Calculated properties

Q: What does SevenNet-0 (machine-learned potential) give for Ce2RuInO6 in P4/mmm?
A: The atomic volume is 13.4 Å3/atom.